formula; space group; theory; energy relative to the composition-weighted average of InGa5P3As3 and InGa5P3Sb3 in their Pm forms [meV/atom]
monoclinic Ga5InP3Sb2As; Pm; PW91; 2.845
monoclinic Ga5InP3SbAs2; Pm; PW91; 7.047